Formula; Space group; Case; Theory; Result; expt.
TiRu3O8; C2/m; -3% uniaxial strain along [001]; DFT (r2SCAN); "lattice parameter along the a axis 9.239 Å; b-axis length 6.136 Å; c-axis lattice parameter 4.412 Å; density ρ 6.361 g/cm^3; nearest-neighbor distance averaged over all atoms 1.936 Å; shortest O nearest-neighbour distance 1.933 Å"; -
BaMn2V2O8; R-3; -; PBE+U; "lattice parameter along the a axis 5.258 Å; c-axis lattice parameter 22.76 Å"; -
gallium nitride; P63/mmc, No. 194; at p = 2 GPa; rev-vdW-DF2; "lattice parameter along the a axis 3.193 Å; density ρ 4.744 g/cm^3; nearest-neighbor distance averaged over all atoms 1.844 Å; average distance from the Ga site to its 3 nearest neighbors 1.844 Å"; GaN (hexagonal, P63mc) at ambient pressure: density = 6.1 g/cm³ (293 K)
ordered In0.25Ga0.25Al0.5N; P3m1, No. 156; ε_biax = +1% in the (0001) plane; DFT-PBE; "lattice parameter along the a axis 3.283 Å; c-axis lattice parameter 10.62 Å; density ρ 4.937 g/cm^3; nearest-neighbor distance averaged over all atoms 1.949 Å; shortest Al nearest-neighbour distance 1.883 Å; maximum distance from Al to its first-shell neighbors 1.974 Å"; -
AlBP2; C2/m, No. 12; -; DFT-PBE; "lattice parameter along the a axis 10.85 Å; b-axis length 3.273 Å; c-axis lattice parameter 7.234 Å; density ρ 2.807 g/cm^3; nearest-neighbor distance averaged over all atoms 2.008 Å; lattice parameter β (conventional cell) 113.3 deg"; -
Sm4Co3Hg8Ga8; P4/mmm, No. 123; -; DFT-PBE; "lattice parameter along the a axis 6.279 Å; c-axis lattice parameter 12.11 Å"; -
W4S7Te; P3m1; -1.5% uniaxial strain along [11-20]; PBE+D3(BJ); "lattice parameter along the a axis 3.188 Å; c-axis lattice parameter 24.72 Å; density ρ 8.374 g/cm^3; nearest-neighbor distance averaged over all atoms 2.429 Å; shortest W nearest-neighbour distance 2.392 Å; maximum distance from W to its first-shell neighbors 2.711 Å"; -
GaBP2; R3m; +1% uniaxial strain along [0001]; DFT-PBEsol; "lattice parameter along the a axis 3.503 Å; c-axis lattice parameter 17.76 Å; density ρ 3.761 g/cm^3; nearest-neighbor distance averaged over all atoms 2.075 Å; shortest B nearest-neighbour distance 1.967 Å; maximum distance from B to its first-shell neighbors 2.113 Å"; -